Calculated properties

Compound; Space group; Theory; Calculated band gap [eV]
nitratine (NaNO3); R-3c; PBEsol; 3.00